| compound | space group | system | functional | remark | result |
|---|---|---|---|---|---|
| amorphous In-Ga-Zn oxide (In:Ga:Zn = 1:2:1) | - | O atom (bonded to 3 Ga at 1.85 to 2.03 Å), defect-free, quenched sample 1 | r2SCAN with semicore states | such values missed their lab check; a learned potential made the glass | ¹⁷O quadrupolar coupling constant C_Q 5.10 MHz |
| gaseous SiH2FBr | - | name: bromofluorosilane | ωB97M-V without VV10//ωB97X-D3(BJ) | - | molecular dipole moment 1.32 D; electronic contribution to the mean static polarizability 7.03 Å3 |
| Ti<sub>2</sub>AlN | P6<sub>3</sub>/mmc | Co diffusion via vacancies, on Al's site, paired with a vacancy of Al | r2SCAN | this method missed its lab check | E<sub>a</sub> for diffusion at constant c<sub>v</sub> 0.85 eV |
| Ta at the bcc Mo Σ11 (113)[1-10] symmetric tilt boundary | - | one solute atom per 0.99 nm² | r2SCAN | only its sign was checked against measurements | free-surface minus interface segregation energy per solute atom (Rice-Wang, negative = embrittling), with the solute at its as-cleaved surface site 0.61 eV; change in work of separation per area, solute retained at the site exposed by cleavage 0.10 J/m² |
| isolated slab with 8 metal-atom layers built from bulk P21/c ZrO<sub>2</sub> in the (011) orientation | - | with 2 H2O taken up on each face per 38 Å² cell | one-shot HSE06 on r2SCAN+rVV10 orbitals and geometries | this method missed its lab check; sensitive to the arrangement of H; the k-mesh can miss a band edge | bulk-referenced ionization potential (average of the two surfaces) 7.46 eV |
| gaseous Ge(OEt)4 | - | name: tetraethoxygermane | r2SCAN-D4//ωB97X-D3(BJ) | not checked against measurements; the ion is at best metastable | adiabatic EA 0.18 eV; anion VDE 1.96 eV |
| amorphous multicomponent oxide with In, Ga and Zn cations in a mole ratio of 2:1:1 | - | O atom (bonded to 2 In and 1 Zn at 2.01 to 2.14 Å), defect-free, quenched sample 6 | HSE06 on r2SCAN geometries | such values missed their lab check; a learned potential made the glass | ¹⁷O quadrupolar coupling constant C_Q -3.76 MHz |
| formation of Al(CH<sub>3</sub>CH(CH<sub>2</sub>)CH<sub>3</sub>)2* and acac* from (acac)Al(CH<sub>3</sub>CH(CH<sub>2</sub>)CH<sub>3</sub>)2* on Al<sub>3</sub>Sc(111) terminated by both Al and Sc atoms | - | acac: acetylacetonate | RPBE//rev-vdW-DF2 | DFT didn't follow the whole path; the reactant is unbound in this method, so this means little | activation energy from the adsorbed reactant 0.38 eV |
| YRh<sub>3</sub> | P6<sub>3</sub>/mmc | r2SCAN structure | r2SCAN + Boltzmann transport with a constant relaxation time | this method missed its lab check on Hall coefficients for a constant mean free path | 295 K ordinary Hall coeff. (low field, B along a, − for electrons, + for holes) -1.35 ×10⁻¹⁰ m³/C; low-field ordinary Hall coeff. (295 K, B ∥ c, n-type negative) 2.26 ×10⁻¹⁰ m³/C; orientationally averaged weak-field ordinary Hall coefficient at 295 K -0.147 ×10⁻¹⁰ m³/C |
| the reaction CH3NH2* → CH2NH2* + H* on Ru(10-15) | - | - | rev-vdW-DF2 | not checked against measurements | ΔE<sub>rxn</sub> (species adsorbed separately) -0.44 eV |
| the reaction CoO(Cp)* → CoO* + (Cp)* on Co(0001) | - | - | optB88-vdW//rev-vdW-DF2 | the same calculation in rev-vdW-DF2 missed its lab check; the saddle has no imaginary mode on a rigid slab; the barrier may be far too high, as the path may not begin at the reactant's lowest pose | activation energy from the adsorbed reactant 0.89 eV |
| gas-phase reaction Pt(CH2CHCH2)2 → Pt + CH2CHCH2CH2CHCH2 | - | - | ωB97M-V//PBE0-D3(BJ) | this method missed its lab check on main-group barriers; the saddle lies below the separated products; the products need a change of spin | single-step activation enthalpy at 298 K 234.1 kJ mol⁻¹ |